DFT results

We ran r2SCAN+rVV10 on CrGa2S4 in P-3m1 (-0.75% biaxial strain in the (0001) plane) and found that its volume is 20.0 Å³/atom. We ran r2SCAN meta-GGA on Al4 Ge1 Hf1 O10 in Amm2, orthorhombic and found that its static dielectric constant is 17.5. When ordered Sr0.5Ca0.5Mg2ZnSn in Amm2, orthorhombic is calculated with HSE12, the density of states within about 0.2 eV of the Fermi level is 0.250 states/eV per atom. We ran HSE06 hybrid DFT on ordered Ga0.5Al0.5As0.5Sb0.5 in Pmm2, orthorhombic ((001)-plane biaxial strain: -2.4%, cell clamped out of plane) and found that its calculated smallest direct gap is 1.113 eV. We ran SevenNet-0 (machine-learned potential) on Br2 Ca3 I1 Sb1 in P4/mmm, tetragonal and found that its formation energy is -1.67 eV/atom. When Hf2 O8 Ta1 Y1 in I-4m2, tetragonal (constrained to the YGe2TaO8 lattice) is calculated with r2SCAN meta-GGA, the lowest optical phonon at the zone centre (negative if imaginary) is -160.5 cm⁻¹, the mean electronic relative permittivity is 4.469, the long-wavelength refractive index (mean over directions) is 2.114 and the birefringence (extraordinary less ordinary index) is 0.102. We ran r2SCAN meta-GGA on SrMg7O8 in P3m1 and found that its formation energy is -2.79 eV/atom. We ran r2SCAN meta-GGA on Ba1 F6 Sn1 in Fm-3m, cubic ((001)-plane biaxial strain: +1.6%, cell clamped out of plane) and found that its mean distance to the nearest neighbour is 2.055 Å, its shortest distance from Ba to its first shell of neighbours is 2.585 Å and its longest distance from Ba to its first shell of neighbours is 2.651 Å. When ordered Ti0.5Hf0.5S1.5Se0.5 in P3m1, trigonal is calculated with rVV10, the bulk modulus is 39 GPa. When Pd1 V2 in P4/nmm, tetragonal is calculated with r2SCAN+D3(BJ)-ATM+SOC, the volume is 13.7 Å³/atom. We ran HSE06 hybrid DFT on Al2 B1 Ga2 P5 in R3m, rhombohedral (remark: doubtful: it includes the strain energy of another functional's geometry) and found that its formation energy is -0.43 eV/atom. We ran OFR2 on Hf2 Ru3 Zr1 in P4/mmm, tetragonal (remark: doubtful: it includes the strain energy of another functional's geometry) and found that its formation energy is -0.76 eV/atom.